tetragonal Mn2CoSi (#139) by r2SCAN -> DOS at the Fermi level 0.31 per eV per atom
monoclinic Cu2As4S3Cl2 (#11) by r2SCAN+rVV10 -> hole eff. mass (b direction) 2.4 m_e, hole effective mass mh* at 20° from the (001) normal 6.3 m_e, hole effective mass mh* at 20° from [100] 10 m_e